Simulation summary

Compound	Space group	System	Theory	DOS within ~0.4 eV of E_F [states/eV per atom]
Sc2HfGa5	I4mm	neutral Sc vacancy, 64-atom cell	DFT-PBEsol	0.482